compound  symmetry  system  theory  remark  result
wurtzite ZnO  P63mc  Ag–Li complex (Ag_{Zn}–Li_{i}), charge +1, Cs symmetry, local vibrational mode: the 3rd highest of 5, in a phonon gap  DFT (r2SCAN)  -  share of the mode's kinetic energy (on the defect's Li) 0.45; share of the mode's kinetic energy (on an O 1.84 Å from the defect's Li, the higher in share of 2 such) 0.12; share of the mode's kinetic energy (on an O 1.84 Å from the defect's Li, the lower in share of 2 such) 0.11; share of the mode's kinetic energy (on an O 1.96 Å from the defect's Li) 0.07; share of the mode's kinetic energy (on a Zn 2.58 Å from the defect's Li) 0.03; share of the mode's kinetic energy (on a Zn 2.46 Å from the defect's Li) 0.02
amorphous multicomponent oxide with In, Ga and Zn cations in a mole ratio of 1:3:6  -  O atom (bonded to 1 Ga and 3 Zn; 2.46 Å from the defect) at an O vacancy with one H 4.0 Å away (charge -1; as H on metal; the missing O was bonded to 2 Ga and 2 Zn; the metals nearest to the vacant site are Ga at 1.3 Å, Zn at 1.8 Å, Zn at 2.0 Å, Zn at 3.1 Å and Ga at 3.6 Å)  HSE06 on r2SCAN geometries  such values missed their lab check; a learned potential made the glass; metals trap two of the electrons, and in HSE06 such forms are almost never as stable as charge +1; includes a lasting rearrangement of the glass  quadrupole coupling C_Q of ¹⁷O 1.18 MHz
ferroelectric orthorhombic HfO2  -  F–Ti complex (F_{O}–Ti_{Hf}), charge -1, spin 1, on the O site with 3 Hf at a mean 2.10 Å, about C1 symmetry, nucleus: O with 3 Hf at 2.10 to 2.16 Å and 1 Ti at 2.19 Å, 2.19 Å from the atom with the most spin  hybrid DFT (HSE06)  the electron may be partly the host's own; the sign means little, as η is near 1  quadrupole coupling eQVzz/h of ¹⁷O -1.16 MHz; field-gradient asymmetry η 0.94
amorphous GaZnO_x (Ga/Zn = 1/5)  -  H atom (neighbours Zn at 1.59 Å (which has 3 O), Zn at 1.88 Å (4 O); nearest O at 2.56 and 2.62 Å) at an O vacancy holding one H (charge 0; as H on metal; the missing O was bonded to 4 Zn; nearest metals Zn at 1.9 Å, Zn at 1.9 Å, Zn at 2.2 Å, Zn at 2.7 Å and Zn at 2.9 Å)  LAK on r2SCAN geometries  a learned potential made the glass; it may ionize in a larger cell; this form is never the stable one in HSE06  net s spin on the atom (in its PAW sphere) 0.015 electrons
hydroxylated monoclinic ZrO2(-111), with 4.5 bridging OH per nm²  -  Ti atom (in C6H18N3Ti; bonded to 3 N, and to 2 O of the surface) of the adsorbed product of the step O-H* + Ti(NMe2)4 → O-Ti(NMe2)3* + HNMe2, coverage 0.75 per nm²  r2SCAN+rVV10  the product may have lower forms  shortest bond length Ti-N 1.94 Å; longest bond length Ti-N 2.09 Å; shortest bond length Ti-O (to the surface) 1.76 Å; longest bond length Ti-O (to the surface) 2.09 Å; height above the adsorbate-free surface's top heavy atom 1.1 Å
α-cristobalite SiO2(101) with a single-silanol density of 4.9 nm⁻²  -  band of the bend of OH bonded to Hf and Si (one mode per cell) at the reacting site after the step Ga-O-H* + HfCl4 → Ga-O-HfCl3* + HCl (earlier: GaMe3 binds at O-H and loses Me as CH4, then H2O replaces the grafted group's Me with OH, releasing CH4 (twice)), cell area 1.6 nm²  rev-vdW-DF2  such values missed their lab check in r2SCAN+rVV10; the product may have lower forms  harmonic wavenumber 1043 cm-1
amorphous multicomponent oxide with In, Ga and Zn cations in a mole ratio of 5:1:3  -  H atom (of a hydroxyl; nearest O at 0.994 and 1.68 Å; its O has Ga at 1.97 Å (which has 4 O), In at 2.16 Å (5 O), Zn at 2.35 Å (5 O)) at interstitial H (charge +1; as a hydroxyl; nearest metals Ga at 2.3 Å, In at 2.5 Å, Ga at 2.8 Å, In at 2.9 Å and Zn at 3.0 Å)  DFT (r2SCAN)  such values missed their lab check, which had only other elements; a learned potential made the glass; includes a lasting rearrangement of the glass  quadrupole coupling C_Q of ²H 0.210 MHz; field-gradient asymmetry η 0.11
clean (111) surface of aluminum  -  surface Al atom (bonded to 6 Al, and to N of the adsorbate; 0.6 Å above the adsorbate-free surface's top heavy atom; one of 2 alike) beside intact adsorbed Zr(NMe2)4, θ = 0.91 nm⁻²  PBEsol ΔSCF on r2SCAN+rVV10 geometries  its lab check passed, but had no case like this  core-level Al 2p3/2 binding energy (from the Fermi level, calibrated to one measured line) 72.94 eV; core-level Al 2p3/2 binding-energy shift (relative to the substrate's own line) 0.30 eV
bare Ir(111)  -  O atom (in C10H9Co2O4; bonded to C; O-C 1.17 Å; one of 2 alike) of reacted dicobalt hexacarbonyl tert-butylacetylene (split into C10H9Co2O4 (on Ir), 2 × CO (on Ir) and H (on Ir)), coverage 0.63 per nm²  r2SCAN on r2SCAN+rVV10 geometries  other products may be lower  Bader charge of O (ground state) -1.13 e; Bader charge of O (with the core hole, counting its charge) -0.74 e; adsorbate's gain of Bader electrons with the core hole (which overstates the charge transfer) 0.87
WSi2  I4/mmm  Ge migration by the vacancy mechanism, on Si's site, paired with a vacancy of Si  RPBE on r2SCAN geometries  the same calculation in r2SCAN missed its lab check; may not be converged with the cell's size  activation energy of diffusion at a fixed vacancy concentration 0.54 eV
beta-Ga2O3  -  Sr replacing Ga (Sr_{Ga}), charge +1, spin 1, on the Ga site with 6 O at a mean 2.00 Å, about Cs symmetry, nucleus: Ga with 6 O at 1.92 to 2.07 Å, 3.24 Å from the atom with the most spin, mean of 2 alike  PBEsol on HSE06 geometries  a lower, rearranged state exists; the isotropic part lacks core polarization  isotropic ⁶⁹Ga hyperfine coupling a -16.1 MHz; axial ⁶⁹Ga hyperfine coupling b (A∥ = a + 2b) 0.18 MHz
reaction of SiH(OH)2-NHSiH3 (cluster model of silicon nitride) with HO2⁻ in water that cleaves the Si-N bond of the cluster while leaving the O-O bond of HO2⁻ intact  -  3 additional explicit water molecules, 1 M etchant, associative mechanism  B3LYP-D4/C-PCM  this method missed its lab check; ωB97M-V's Si-N barriers are far below those from measured etch rates  Gibbs energy rise at 25 °C (between the two points that set ωB97M-V's barrier) 51.6 kJ/mol